Calculated properties

Crystal & Symmetry & Case & Theory & Remark & Result \\
\hline
(100) SnP surface & I4mm, #107 & 9.7 Å thick film & GGA-PBE & doubtful & electronic density of states near the Fermi level (within about 0.2 eV) 0.629 states/eV per atom \\
TiTaGe$_{2}$Si$_{2}$ & C2, #5 & - & r²SCAN & - & electronic density of states near the Fermi level (within about 0.2 eV) 0.279 states/eV per atom \\
(001) rock-salt ZrN surface & - & 13.7 Å thick film & GGA-PBEsol & - & electronic density of states near the Fermi level (within about 0.2 eV) 0.298 states/eV per atom \\
bcc Mo & - & - & GGA-PBEsol & - & electronic density of states near the Fermi level (within about 0.2 eV) 0.623 states/eV per atom; average band velocity magnitude at E$_{F}$ 7.911 10⁵ m/s \\